Calculated properties

PBE0-D3(BJ)//ωB97X-D3(BJ) gives the gas-phase DEA reaction Si(SiCl3)Cl2 + e⁻ → Si(SiCl3)Cl + Cl⁻ (remark: not checked against measurements) an E_th (thermochemical, 0 K) of 0.09 eV.